Computed values

r2SCAN on r2SCAN+rVV10 geometries run on clean Ta(110), surface Ta atom (bonded to 10 Ta, and to Al of the adsorbate; level with the adsorbate-free surface's top heavy atom; one of 2 alike) beside reacted AlCl3 (split into Al (on Ta) and 3 × Cl (on Ta)), coverage 0.81 per nm² (remark: other products may be lower) finished: ground-state Bader charge of Ta = -0.20 e, Ta Bader charge (core-hole state, incl. hole charge) = -1.03 e
r2SCAN on r2SCAN+rVV10 geometries run on bare cubic TaN(100), distorted, surface Ta atom (bonded to 5 N, and to F of the adsorbate; 0.5 Å below the adsorbate-free surface's top heavy atom; one of 2 alike) beside reacted CF4 (split into CF2 (on Ta) and 2 × F (on Ta)), coverage 0.65 per nm² (remark: the thin slab distorts; the surface is metastable, as it has a lower form; other products may be lower) finished: ground-state Bader charge of Ta = 2.17 e, Ta Bader charge (core-hole state, incl. hole charge) = 1.69 e, initial-state ΔBE(Ta 4f7/2) range across like atoms (max − min) = 0.07 eV